crystal  symmetry  system  method  remark  result
beryllium- and tin-codoped wurtzite GaN, with 12.5% and 12.5% of cation sites occupied, respectively  -  stress-free, one quasi-random Ga36Be6Sn6N48 cell, lowest unconstrained path found for polarization reversal in 48 formula units  HSE06 on r2SCAN+rVV10 geometries  -  calculated VBM–CBM gap (at the transition state) 2.26 eV
the aqueous cleavage of the Si-Si bond of SiH2F-SiH3 (a cluster model of silicon) by F⁻  -  3 further explicit waters, etchant at 1 mol/L, associative path  PBE0-D3(BJ)/SMD//B3LYP-D4  this method missed its lab check; the change with temperature is unreliable; rough, as its top isn't a saddle  log10 of the Eyring rate constant per bond (s⁻¹) at 80 °C and 1 M etchant 1.6
rutile TiO2, clean (110) surface  -  ordered monolayer of the carboxylic acid C12H24O2 (R-COOH → RCOO* + H*, R = undecyl, H* on a surface anion), 3.49 molecules per nm², 2 per cell  rev-vdW-DF2  this kind of calculation missed its lab check; sensitive to the slab's thickness; such tilts were far too large  mean θ_tilt (tail axis to surface normal) 50 deg
3C-silicon carbide  F-43m  Al–vacancy defect pair (Al_{Si}–v_{C}), 3C polytype, charge 0, spin 1/2, about Cs symmetry, nucleus: Si with 4 C at 1.87 to 1.89 Å, 3.02 Å from the atom with the most spin, mean of 2 alike  DD-PBE0 on HSE06 geometries  -  ∫(ρ↑ − ρ↓) dV over the atom's Voronoi cell 0.017 electrons
hydrogen-terminated germanium (111) with one hydrogen atom on every surface atom  -  band of the antisymmetric C-H stretch of CH3 bonded to N (the higher in wavenumber of 2 such; 3 modes per cell) at the reacting site after the step Ge-H* + Hf(NMe2)4 → Ge-Hf(NMe2)3* + HNMe2, 1.2 nm² cell  DFT-PBEsol  the product may have lower forms  d_avg of the bonds involved in the stretching mode 1.103 angstrom
gaseous SiCl(NH3)  -  name: amminechlorosilicon  binary-encounter-Bethe (BEB) theory on Hartree-Fock orbitals with an ωB97M-V threshold  this method missed its lab check  peak total electron-impact ionisation cross-section 10.8 Å²
the reactant complex of the gas-phase insertion Ru(CH3)Cp(CO)2 + SiCl2 → Ru(SiCl2CH3)Cp(CO)2  -  singlet  PW6B95-D3(BJ)//ωB97X-D3(BJ)  not checked against measurements  298 K enthalpy referenced to the isolated reactants -32.7 kJ mol⁻¹
the reaction Zr(CH3C(CH2)CH3)CpCl2* → ZrCpCl2* + CH3C(CH2)CH3* on Al-terminated D023-ZrAl3(110)  -  -  harmonic transition-state theory on rev-vdW-DF2  this method missed its lab check on barriers  log10 of the site-normalized backward rate constant in s⁻¹ at unit coverages, 300 °C 2.2
V impurity at the Sigma 3 (111) symmetric tilt boundary about [1-10] in bcc Mo  -  one solute atom per 0.69 nm²  RPBE  the same calculation in r2SCAN missed its lab check  solute segregation energy to the lowest-energy site from a substitutional site in bulk Mo (negative if bound) 0.04 eV
reaction MoOCl4 + CH3C(O)OH → MoO(CH3C(O)O)Cl3 + HCl in the gas phase  -  -  PW6B95-D3(BJ)//ωB97X-D3(BJ)  the same calculation in ωB97M-V missed its lab check on transition metals' reaction enthalpies  ΔHr(T = 298 K) -7.3 kJ mol⁻¹
O-precovered Ru(0001) (0.25 ML, hcp sites, 2×2)  -  N atom (bonded to 2 C and Ta; one of 5 alike) of intact adsorbed Ta(NMe2)5, coverage 0.99 per nm²  r2SCAN ΔSCF on r2SCAN+rVV10 geometries  not checked against measurements  initial-state part of the N 1s shift (relative to N bonded to 2 C and Ta in gaseous Ta(NMe2)5, a mean over 5 such atoms, after adding the adsorbate-free surface's work function) 1.80 eV
monoclinic IGZO (InGaZnO4)  P2/m  W–vacancy defect pair (W_{In}–v_{Ga}), Ga and Zn ordered in rows, charge -1, spin 1/2, on the In site with 6 O at a mean 2.19 Å, about C1 symmetry, nucleus: W with 6 O at 1.80 to 2.10 Å, part of the defect and with the most spin  PBEsol on HSE06 geometries  sensitive to the k-mesh  ∫(ρ↑ − ρ↓) dV over the atom's Voronoi cell 0.664 electrons